Calculated properties

PET-OMAD-S (machine-learned potential) predicts that BaAu$_{5}$(10$\bar{1}$0) surface (P6/mmm, #191) (12.0 Å slab) has an E$_{surf}$ of 1.1 J/m^2.